Computed values

Formula  Symmetry  System  Functional  Remark  Result
monolayer PbI2 on NbN(100)  -  -  r2SCAN+rVV10 with HSE06 band edges  the sheet didn't stay whole; this method failed a lab check: a barrier's change between two contacts, against spectra  n-type SBH 0.085 eV
Sn₂AlPt₂RhY₃  Amm2, #38  -  r²SCAN  -  electric field gradient Vzz at Pt 43.7 ×10²¹ V/m²; Pt quadrupolar asymmetry parameter ηQ 0.27
hexagonal BaTiO3  P63/mmc  La on Ba's site, site 2b at 0 0 0.25, in the growth that favours it most  r2SCAN with HSE06 band edges  further charges may be stable; The perfect crystal gains by a distortion that a defect or a carrier set off in another calculation, so it is probably unstable at 0 K, and these numbers are for the undistorted form  E_f(q = +1, EF = E_VBM) -2.85 eV; E_f(q = 0, EF = E_VBM) 0.46 eV
HgRu₂Ce₆  C2/m, #12  -  r²SCAN  -  electric field gradient Vzz at Hg -9.28 ×10²¹ V/m²; Hg quadrupolar asymmetry parameter ηQ 0.62
L12 Pt₃V  -  -  r²SCAN  -  lowest plasmon energy 22.03 eV
Ga₂PdIrTi₂  P-6m2, #187  193Ir Mössbauer parameters  r²SCAN  -  Ir quadrupolar asymmetry parameter ηQ 0.00
Cu₃CoCa₂Ge₄  P-4m2, #115  -  r2SCAN + SOC  -  magnetocrystalline anisotropy constant 0.0069 MJ/m³; magnetocrystalline anisotropy (MCA) 0.0074 meV per magnetic atom
TiNi4Ir  C2/m  -  r²SCAN  -  Ir quadrupolar coupling magnitude 205 MHz; highest ν_NQR(Ir) 105 MHz
Ba5Au2Ga2  Cmce  -  r²SCAN  -  electric field gradient Vzz at Au 14.7 ×10²¹ V/m²; Au quadrupolar asymmetry parameter ηQ 0.55; Au quadrupolar coupling magnitude 194 MHz; highest ν_NQR(Au) 102 MHz
Na4AgF5  Immm  Ca on Na's site, site 4i at 0 0 0.2, in the growth that favours it most  r2SCAN with HSE06 band edges  further charges may be stable  E_f(q = +1, EF = E_VBM) 0.26 eV
BaIn2Se4  Fddd  In on Se's site, site 32h at 0.02 0.09 0.75, in the growth that favours it most  r2SCAN+rVV10 with HSE06 band edges  further charges may be stable  E_f(q = +3, EF = E_VBM) -1.02 eV; E_f(q = +1, EF = E_VBM) 0.06 eV
Zn₄AuPt₃Ba₂  P-4m2, #115  197Au Mössbauer parameters  r²SCAN  -  Au Mössbauer ΔEQ 3.04 mm/s; electric field gradient Vzz at Au 28.6 ×10²¹ V/m²; Au quadrupolar asymmetry parameter ηQ 0.00